Computed values

| compound | space group | system | theory | remark | result |
|---|---|---|---|---|---|
| wurtzite BeO | P63mc | F on O's site next to a vacancy of O, charge +1, atom: Be with 2 O at 1.60 Å and 1 F at 2.09 Å, 1.4 Å from the defect | HSE06 ΔSCF on r²SCAN geometries | such values missed their lab check, which had only other elements | core-level Be 1s binding-energy shift (relative to the perfect crystal) 0.67 eV |
| Heusler Pd$_2$ScAl | Fm$\bar{3}$m | structure optimized with r2SCAN | r²SCAN with spin–orbit coupling | the lattice has imaginary phonons at 295 K in one or more functionals | ballistic conductance per area (across the (001) plane) 0.668 ×10¹⁵ S/m²; ballistic conductance per area (across the (110) plane) 0.771 ×10¹⁵ S/m²; ballistic conductance per area (across the (111) plane) 0.838 ×10¹⁵ S/m² |
| a-InGaZnO$_4$ (cooling rate 270 K/ps) | - | O atom (bonded to 1 In and 2 Zn; 3.54 Å from the defect) at interstitial H (charge -1; as a hydroxyl; nearest metals Zn at 2.5 Å, Ga at 2.6 Å, Zn at 2.6 Å, Ga at 2.8 Å and In at 2.8 Å) | r²SCAN | such values missed their lab check; a learned potential made the glass; it may ionize in a larger cell; metals trap two of the electrons, and in HSE06 such forms are almost never as stable as charge +1 | quadrupole coupling C_Q of ¹⁷O 5.07 MHz; field-gradient asymmetry η 0.65 |
| diamond cubic Si | Fd$\bar{3}$m | Er$_{Si}$ center, q = -1, Er relaxed off-site, no electron–phonon scattering, defect density 1e20 cm⁻³ | HSE06 (partly with r²SCAN force constants) + T-matrix and Boltzmann transport | the same calculation in r2SCAN missed its lab check on dopants that give free carriers; from a small supercell, whose images affect the defect strongly; rough, as an atom is too loosely held to be harmonic | mean phonon-defect scattering rate (1 THz) 580 ns⁻¹; mean phonon-defect scattering rate (1.5 THz) 13 ns⁻¹; mean phonon-defect scattering rate (2 THz) 190 ns⁻¹; mean phonon-defect scattering rate (3 THz) 100 ns⁻¹; mean phonon-defect scattering rate (4 THz) 180 ns⁻¹; mean phonon-defect scattering rate (6 THz) 170 ns⁻¹ |
| ClF$_3$ on fluorinated m-HfO$_2$(001) (7.6 bridging F/nm²) | - | non-dissociative adsorption, θ = 0.95 nm⁻² | HSE06-D3//r²SCAN+rVV10 | not checked against measurements; one of several forms of this termination; the surface is metastable, as it has a lower form; at best metastable, as a reacted form is lower in r2SCAN+rVV10 | adsorption energy (negative if bound) -0.72 eV |
| orthorhombic HfRhGe | Pnma | crystal structure from r2SCAN, cell edges b, a, c in order of increasing length | LAK + Boltzmann transport with a constant mean free path | not checked against measurements | transverse orbital magnetoresistance Δρ/ρ (averaged over three axes, with field times mean free path at 100 T nm) 1.2 %; transverse orbital magnetoresistance Δρ/ρ (averaged over three axes, with field times mean free path at 1000 T nm) 30 %; longitudinal orbital magnetoresistance Δρ/ρ (averaged over three axes, with field times mean free path at 100 T nm) 0.52 %; longitudinal orbital magnetoresistance Δρ/ρ (averaged over three axes, with field times mean free path at 1000 T nm) 14 % |
| alpha-quartz SiO$_2$ | P3$_2$21 | Ga$_{Si}$ center, charge +1, spin 1, about C1 symmetry, nucleus: O with 2 Si at 1.60 to 1.64 Å, 2.48 Å from the atom with the most spin | HSE06 | HSE06, which gave the structure, may spread the hole too far | isotropic ¹⁷O hyperfine coupling a -8.83 MHz; axial ¹⁷O hyperfine coupling b (A∥ = a + 2b) -9.95 MHz; quadrupole coupling eQVzz/h of ¹⁷O -4.53 MHz; field-gradient asymmetry η 0.55; net spin on the atom (in its Voronoi cell) 0.110 electrons; net s spin on the atom (in its PAW sphere) 0.003 electrons |
| the gas-phase dissociation Me2SO → CH3S(O)CH2 + H | - | parent molecule: dimethyl sulfoxide | ωB97M-V//ωB97X-D3(BJ) | not checked against measurements | bond dissociation energy at 0 K 4.32 eV |
| the gas-phase dissociative electron attachment e⁻ + RuO2I2 → RuO2I⁻ + I | - | - | PBE0-D3(BJ)//ωB97X-D3(BJ) | not checked against measurements | thermochemical threshold energy at 0 K -1.71 eV |
| NiAs-type ScTe | P6$_3$/mmc | structure optimized with r2SCAN | r²SCAN + Boltzmann transport with a constant relaxation time | this method missed its lab check on Hall coefficients for a constant mean free path; without dispersion, so weakly bound layers or chains may lie too far apart; so anisotropic that a polycrystal's value can lie far from the mean | ordinary weak-field Hall coefficient at 295 K (negative if electron-like) (field along a) -1.51 ×10⁻¹⁰ m³/C; ordinary weak-field Hall coefficient at 295 K (negative if electron-like) (field along c) 8.91 ×10⁻¹⁰ m³/C; ordinary weak-field Hall coefficient at 295 K (negative if electron-like) (averaged over directions) 1.97 ×10⁻¹⁰ m³/C |
| reaction CH$_3$CH* + O* → CH$_2$CH* + OH* on the Rh(211) surface | - | - | harmonic transition-state theory on optB88-vdW//rev-vdW-DF2 | the same calculation in rev-vdW-DF2 missed its lab check on barriers | log10 of the forward rate constant in s⁻¹ (200 °C, per site at unit coverages) 1.9; log10 of the forward rate constant in s⁻¹ (300 °C, per site at unit coverages) 3.6; log10 of the forward rate constant in s⁻¹ (400 °C, per site at unit coverages) 4.9; log10 of the backward rate constant in s⁻¹ (300 °C, per site at unit coverages) 1.4 |
| amorphous In-Ga-Zn oxide (In:Ga:Zn = 2:3:1) | - | - | r²SCAN | a learned potential made the glass | mean In-O bond length 2.178 Å; mean Ga-O bond length 1.893 Å; mean Zn-O bond length 2.023 Å; mean coordination number of In 5.51; mean coordination number of Ga 4.36; mean coordination number of Zn 4.31 |